crystal; space group; system; method; remark; Seebeck coefficient at 900 K and a carrier concentration of 1e+18 cm⁻³ [μV K⁻¹]; Seebeck coefficient at 900 K and a carrier concentration of 1e+19 cm⁻³ [μV K⁻¹]; Seebeck coefficient at 900 K and a carrier concentration of 1e+20 cm⁻³ [μV K⁻¹]; Seebeck coefficient at 900 K and a carrier concentration of 1e+21 cm⁻³ [μV K⁻¹]
monoclinic Ca₄Ni₃C₅; C2/m; holes; r²SCAN+SOC; The undoped crystal's own electrons and holes change the coefficient by 10 μV/K or more up to 10²¹ per cm³ at 300 K, up to 10²¹ at 600 K and up to 10²¹ at 900 K, and the second set's often at heavier doping and lower temperature too. Those values, of which some even have their sign reversed, hang on the overlap, and on giving electrons and holes the same relaxation time. r2SCAN can close a real gap. HSE06 gives these bands no gap; -22; -22; -22; -20
Be2Ge2As3P; C2; holes; r²SCAN+SOC; The undoped crystal's own electrons and holes change the coefficient by 10 μV/K or more up to 10¹⁸ per cm³ at 900 K, and the second set's often at heavier doping and lower temperature too. Those values hang on the gap, and on giving electrons and holes the same relaxation time. r2SCAN usually makes a gap too narrow. HSE06 gives these bands a gap of 1.24 eV; 534; 422; 239; 99